[r2SCAN+rVV10] H2S adsorbed on amorphous HfO2 with 6.7 F per nm², coverage 0.84 per nm², intact (remark: one small patch, and a learned potential made the glass; the surface is metastable, as it has a lower form): shortest S_ads–Hf_surf bond distance = 2.80 Å, largest-magnitude change in S-H bond length on adsorption (signed) = 0.006 Å
[rev-vdW-DF2] reaction Ru(dmbd)(CO)3* → Ru(CH3C(CH)C(CH2)CH3)(CO)3* + H* on Ru(10-15), dmbd: 2,3-dimethylbutadiene (remark: this method puts whole depositions too far uphill): reaction energy at infinite separation of the adsorbed species = -1.45 eV